tetragonal Al6TiSc [P4/mmm] was studied in optB86b-vdW, where its DOS near E_F (about ±0.4 eV) equals 0.424 states/eV per atom.

triclinic Cd3ZnPt4Hf4 [P-1] was studied in PET-OMat-S (machine-learned potential), where its modulus of rigidity (Hill average) equals 48.13 GPa, its VRH-averaged elastic modulus E equals 130.1 GPa, its ω_max(Γ) of the simulation cell equals 201.9 cm^-1, its excess enthalpy over a mechanical mixture of Cmcm HfPtZn and Cmcm HfPtCd equals 16.71 meV/atom, its Poisson's ratio from the Hill-averaged bulk and shear moduli equals 0.352 and its v_L (polycrystal) equals 3.866 km s⁻¹.

Within PBEsol+DMFT, Al4Co [C2/m] is found to have a maximum PM-phase persistent d-shell moment of 0.094 Bohr magnetons, a maximum equal-time d-shell moment of 1.329 Bohr magnetons and a quasiparticle mass enhancement of 1.171.

A neutral missing selenium atom (v(Se)) in a sheet of Ta2Te2Se (30-site supercell) was studied in TASK (remark: doubtful), where its work function Φ equals 4.43 eV.

Substitutional germanium on the selenium site (Ge(Se)) (next to 2 Ti and 1 Zr) in monoclinic ordered Zr0.5Ti0.5Se2 [P2/m] (1 out of 16) was studied in r2SCAN+D3(BJ), where its substitution energy equals 3.34 eV.

Within r²SCAN, a neutral missing scandium atom (v(Sc)) in hexagonal Co3Sc2Si [P63/mmc] (36-site supercell) is found to have a mean radial displacement of the defect's first coordination shell (positive outward) of -0.045 Å and a largest atomic shift in the host crystal of 0.753 Å.

Within r²SCAN, the (11-20) surface of LaSc2NO2 [P-3m1] (9.7 Å film) is found to have a nearest-neighbor distance averaged over all atoms of 2.170 Å, a slab thickness between the outermost nuclei of 8.644 Å and a shortest interatomic distance of 2.011 Å.

Within rVV10, a neutral missing molybdenum atom (v(Mo)) in hexagonal Mo2WSe2Te4 [P-6m2] (36-atom cell, μ_i = μ_i(pure element)) is found to have an energy of formation of 2.53 eV.

tetragonal GaZr2Sb3 [P-4m2] was studied in r2SCAN+SOC, where its DOS near E_F (about ±0.4 eV) equals 0.349 states/eV per atom.

A two-dimensional crystal of CdI2-type silicon disulfide (3-layer stack) was studied in HSE06+D3, where its calculated direct band gap equals 2.929 eV.

triclinic Ni3Co3FeHf2 [P1] was studied in r²SCAN, where its ΔE_f equals -0.28 eV per atom.

Within PBEsol, a film, in (0001) orientation, of lanthanum bromide (LaBr3) (thickness: approx. 11 Å) is found to have an electron affinity of 3.42 eV.

monoclinic Zn2HgCdS4 [Pm] was studied in r2SCAN+rVV10, where its calculated largest spacing between adjacent energy levels near the Fermi level equals 1.179 eV and its calculated occupied-unoccupied gap equals 1.179 eV.

A neutral missing lithium atom (v(Li)) (site 2 of 5) in monoclinic Li8TeSe3O16 [P2] (28-site supercell) was studied in HSE06, where its mean radial displacement of the defect's first coordination shell (positive outward) equals 0.060 Å and its largest atomic shift in the host crystal equals 0.165 Å.

The (100) surface of tetragonal ZnMg2O3 [P4/nmm] (t_film = 9.0 Å) was studied in HSE12s, where its electron affinity equals 2.84 eV.

Within SG4, triclinic Ir8SiO15 [P1] (intermediate pair configuration) (remark: doubtful: it includes the strain energy of another functional's geometry) is found to have a pair association energy (negative favors association) of -0.575 eV.